Computed values

* bare Cu(100), reaction MoCl5 → MoCl4* + Cl* at a full inhibitor layer of butanethiol (bound by BuSH → C4H9S* + ½ H2; 5.9 per nm²), less one molecule per cell,, 1.01 nm² cell, gas at 10 Pa: transition-state theory on r2SCAN+rVV10 (remark: not checked against measurements; an inhibitor lifts off the surface, over an unknown barrier; from a constrained structure, not a true saddle; includes a rearrangement of the surface; the adsorbed precursor is ionized, so this holds only at about one per cell; the inhibitors move aside, over an unknown barrier; the reference layer relaxed to a lower form; the top may be a constrained point on the way into the layer; with estimated vibrations) log10(ν / s⁻¹) of the reaction out of the adsorbed state at 400 °C 12.9, decadic logarithm of the rate coefficient in s⁻¹ for reaction out of the adsorbed state at 400 °C 1.9